Simulation summary

HISS predicts that the (110) surface of WMn2Si (space group Fm-3m) (10.1 Å film) (remark: doubtful) has a vacuum work function of 4.7 eV.